Compound & Symmetry & Case & Theory & Remark & Result \\
\hline
(110)-oriented ZnIrCrTi surface & F$\bar{4}$3m & thickness t = 6.4 Å & r2SCAN & doubtful & calculated band-gap energy 0.00 eV \\
YbNi4P2 & P42/mnm & neutral Ni vacancy, 28-atom cell & r2SCAN & - & mean outward NN displacement Δr around the defect -0.004 angstrom; greatest distance moved by any host atom 0.073 angstrom \\
SnFe$_3$Ta$_2$ & P6$_3$/mmc & - & PBEsol+DMFT & - & max. long-lived d moment (PM state) 1.250 μ_B; maximum instantaneous local moment of a d shell 2.100 μ_B \\
Al$_2$GaZnMg & I4mm & point defect Hg$_\text{Al}$, sublattice concentration 1/10 & SevenNet-0 (machine-learned potential) & - & ΔE$_{sub}$ 0.34 eV \\
SrPd2Sb2 & P4/nmm & (100) surface, 6.9 Å film & r2SCAN & - & mean nearest-neighbor separation 2.780 angstrom; z$_{max}$ − z$_{min}$ of the slab's atomic positions 5.179 angstrom; shortest interatomic distance 2.579 angstrom \\
(001)-oriented CoSeS surface & P2$_1$3 & thickness t = 8.3 Å & vdW-DF-cx & doubtful: it includes the strain energy of another functional's geometry & surface energy σ 0.90 J/m2 \\
chalcopyrite ZnSiAs$_2$ & - & point defect Hf$_\text{Zn}$, 10% Hf-doped & BEEF-vdW & - & total spin moment m$_s$ of the cell 1.926 μ_B; maximum spin magnetic moment on a single atom 0.747 μ_B \\
Al$_2$HfSr$_3$O$_9$ & P$\bar{3}$m1 & - & MACE-MPA-0 (machine-learned potential) & - & E$_f$ -3.02 eV per atom \\